{"compound": "a single Co adatom on Cu(111) with Pd in a quarter of its top layer", "method": "r²SCAN+rVV10", "remark": "the added element's arrangement is assumed", "shortest adatom–Cu bond length at the saddle point of the hop with the lowest activation energy [Å]": 2.32, "zTS − z_top(clean) for the lowest-barrier hop [Å]": 1.86, "QTAIM (Bader) charge at the saddle point of the lowest-barrier hop [e]": 0.29, "absolute Hirshfeld spin moment of the adatom at the saddle point of the easiest hop [Bohr magnetons]": 2.26}